Calculated properties

Within evGW0 from r2SCAN, SnGe$_6$Si (space group I$\bar{4}$2m) is found to have a least direct gap by evGW0 of 0.78 eV.
Within DFT-r2SCAN, BeB$_6$C (space group C2/m) is found to have a volume of 7.0 Å³/atom.
A neutral nitrogen vacancy (V$_{N}$) in Sr$_3$BSbN$_2$ (space group Pnma) was studied in r2SCAN+rVV10, where its change of the net moment by a vacancy equals 1 μB.
Within DFT-r2SCAN, Na$_5$YSb$_4$Te$_{10}$ (space group I4$_1$/a) is found to have a shear modulus of 20 GPa and a Young's modulus of 50 GPa.
Within DFT-r2SCAN, ZnAl$_2$SiP$_4$ (space group I$\bar{4}$2m) is found to have a formation energy of -0.57 eV/atom.
Within DFT-r2SCAN, Zn$_3$(BO$_3$)F$_3$ (space group P6$_3$/m) is found to have a formation energy of -2.32 eV/atom.
Sm$_3$RhTe$_2$ (space group C2/m) was studied in DFT-r2SCAN, where its bulk modulus equals 63 GPa.
Within DFT-r2SCAN, α-AgGaO$_2$ is found to have a net magnetic moment of 0.00 μB/atom.
Within an optimally tuned hybrid (PBE-based), ScInSe$_2$ (space group R$\bar{3}$m) is found to have a tuned share of exact exchange at short range of 27.2 % and a spread of the Wannier function that it's tuned on of 2.87 Å².
Within r2SCAN+U, Mg$_2$Ni$_2$Ta$_2$O$_9$ (space group P$\bar{3}$c1) is found to have a shear modulus of 83 GPa and a Young's modulus of 215 GPa.
W2Co3Si (space group P63/mmc) was studied in DFT-r2SCAN, where its root-mean-square Fermi velocity equals 2.12 10⁵ m/s, its plasma frequency along a equals 2.66 eV, its plasma frequency along b equals 2.66 eV and its plasma frequency along c equals 3.32 eV.
HfTa$_3$Sn$_2$C$_3$ (space group P3m1) was studied in r2SCAN+rVV10, with faces that a learned potential relaxed and DFT didn't, where its formation energy of a 5 nm particle, from slabs that a learned potential relaxed and DFT didn't equals -0.433 eV per atom.